DFT results

Te substituting for Se in wurtzite MgSe (P63mc) (1 in 18) was studied in DFT (r2SCAN), where its substitution energy equals 0.98 eV.
Within hybrid DFT (HSE06), C on the N site (C_N) in In4NAs3 (P-4m2, #115) (substituted fraction x = 1/4) is found to have a calculated gap between filled and empty levels of 0.000 eV.
Li on the Ag site (Li_Ag) in Co2NiAg (I4/mmm, #139) (substituted fraction x = 1/9) was studied in DFT (r2SCAN), where its lattice constant a equals 3.556 Å, its lattice constant c equals 7.757 Å, its mean distance from the doped site to its 12 nearest neighbours equals 2.533 Å and its change in volume per atom equals -1.384 %.
Within DFT (r2SCAN), a neutral O vacancy (V_O) (site 1 of 2) in Sr3MoO6 (R-3, #148) (calculated in a cell of 40 atoms) (remark: doubtful: two programs disagree under PBEsol) is found to have a largest spin moment on one atom of 0.537 μB.
Neutral antisite Al on the Ru sublattice (Al_Ru) in RuCoAl (F-43m, #216) (calculated in a cell of 24 atoms) was studied in hybrid DFT (HSE06), where its density of states within about 0.4 eV of the Fermi level equals 0.421 states/eV per atom, its spin polarisation near the Fermi level equals -22.40 %, its net spin moment of the cell equals 20.05 μB and its largest spin moment on one atom equals 2.189 μB.
Within rVV10, a 2D sheet of BaBi2F12 (P-1, #2) (2-layer) is found to have an electron affinity of 8.19 eV.
Within optB86b-vdW, P on the S site (P_S) (site 2 of 5) in a sheet of ZrSn4S10 (substituted fraction x = 1/20) is found to have a net spin moment of the cell of 1 μB and a largest spin moment on one atom of 0.298 μB.
Within PBEsol+DMFT, CaCoCuGe2 (I-4m2, #119) is found to have a largest lasting moment of a d shell in the paramagnet of 0.445 μB and a largest instantaneous moment of a d shell of 1.435 μB.